Calculated properties

compound	case	method	remark	result
gas-phase protolysis Nb((CH3)3CN)(N(CH3)2)3 + (CH3)3CNH2 → Nb((CH3)3CNH)((CH3)3CN)(N(CH3)2)2 + HN(CH3)2	-	PW6B95-D3(BJ)//ωB97X-D3(BJ)	the same calculation in ωB97M-V missed its lab check on activation energies	enthalpy barrier at 298 K with respect to the free reactants on the singlet potential energy surface 16.3 kJ/mol
gas-phase insertion Ti(CH3)2Cp2 + SiF2 → Ti(SiF2CH3)(CH3)Cp2	-	PBE0-D3(BJ)//ωB97X-D3(BJ)	the same calculation in ωB97M-V missed its lab check on activation energies	enthalpy barrier at 298 K with respect to the free reactants on the singlet potential energy surface -9.8 kJ/mol
IrCl(CO)3 + HI → IrI(CO)3 + HCl (gas-phase protonolysis)	-	PW6B95-D3(BJ)//ωB97X-D3(BJ)	the same calculation in ωB97M-V missed its lab check on activation energies	enthalpy barrier at 298 K with respect to the free reactants on the singlet potential energy surface 19.4 kJ/mol
the gas-phase oxidative addition Ir(CH2CHCH2)(CO)2 + H2O → IrH(CH2CHCH2)(OH)(CO)2	-	PBE0-D3(BJ)//ωB97X-D3(BJ)	the same calculation in ωB97M-V missed its lab check on activation energies	enthalpy barrier at 298 K with respect to the free reactants on the singlet potential energy surface 139.9 kJ/mol
gas-phase reaction TaF$_{4}$I + HI → TaF$_{3}$I$_{2}$ + HF	-	CCSD(T)//ωB97X-D3(BJ)	the same calculation in ωB97M-V missed its lab check on activation energies; the saddle lies below the separated products; its basis overbinds saddles with such heavy atoms, so the barrier is probably too low	enthalpy barrier at 298 K with respect to the free reactants on the singlet potential energy surface 31.9 kJ/mol
gas-phase reaction PtF$_{6}$ + H$_{2}$O$_{2}$ → Pt(OOH)F$_{5}$ + HF	-	PW6B95-D3(BJ)//ωB97X-D3(BJ)	the same calculation in ωB97M-V missed its lab check on activation energies; strong spin-orbit coupling is left out	Δ‡H at 298 K (triplet PES, referenced to separated reactants) -103.4 kJ/mol
gas-phase reaction Mo(CH$_{2}$CHCH$_{2}$)$_{4}$ + HCOOH → Mo(CH$_{2}$CHCH$_{2}$)$_{3}$(HCOO) + CH$_{3}$CHCH$_{2}$	-	r²SCAN-D4//ωB97X-D3(BJ)	the same calculation in ωB97M-V missed its lab check on activation energies; part of the path wasn't followed, so the barrier may be higher	enthalpy barrier at 298 K with respect to the free reactants on the singlet potential energy surface 80.1 kJ/mol
gas-phase reaction BCl$_{2}$I + HI → BClI$_{2}$ + HCl	-	ωB97M-V//ωB97X-D3(BJ)	this method missed its lab check on activation energies	enthalpy barrier at 298 K with respect to the free reactants on the singlet potential energy surface 106.7 kJ/mol
gas-phase abstraction Cu(acac)2 + O → Cu(CH$_{3}$C(O)CHC(CH$_{2}$)O)(acac) + OH	acac: acetylacetonate	ωB97M-V//ωB97X-D3(BJ)	this method missed its lab check on activation energies	enthalpy of the doublet transition state relative to the separated reactants at 298 K 106.6 kJ/mol
gas-phase reaction SiH$_{3}$CH$_{3}$ + H$_{2}$ → SiH$_{4}$ + CH$_{4}$	-	PW6B95-D3(BJ)//ωB97X-D3(BJ)	the same calculation in ωB97M-V missed its lab check on activation energies	enthalpy barrier at 298 K with respect to the free reactants on the singlet potential energy surface 299.4 kJ/mol
gas-phase abstraction Al(CH$_{3}$CH(CH$_{3}$)O)(CH$_{3}$)$_{2}$ + NH$_{2}$ → Al(CH$_{3}$CH(CH$_{2}$)O)(CH$_{3}$)$_{2}$ + NH$_{3}$	-	r²SCAN-D4//ωB97X-D3(BJ)	the same calculation in ωB97M-V missed its lab check on activation energies; the saddle lies below the separated products	enthalpy of the doublet transition state relative to the separated reactants at 298 K -80.7 kJ/mol
bimolecular gas-phase addition step HBr + WOCl$_{4}$ → W(OH)BrCl$_{4}$	-	PBE0-D3(BJ)//ωB97X-D3(BJ)	not checked against measurements	enthalpy barrier at 298 K with respect to the free reactants on the singlet potential energy surface 73.6 kJ/mol